| formula | method | remark | decadic logarithm of the forward rate coefficient in s⁻¹ at 200 °C | decadic logarithm of the forward rate coefficient in s⁻¹ at 300 °C | decadic logarithm of the forward rate coefficient in s⁻¹ at 400 °C | log10 of the reverse rate constant in s⁻¹ at 300 °C, per site at unit coverages |
|---|---|---|---|---|---|---|
| P loss from adsorbed Mo(NH$_{3}$)P(PF$_{3}$) to give Mo(NH$_{3}$)(PF$_{3}$)* and P* on β-Mo$_{2}$N(001) with Mo/N termination | harmonic transition-state theory on rev-vdW-DF2 | this method missed its lab check on barriers | 4.6 | 6.1 | 7.1 | 9.7 |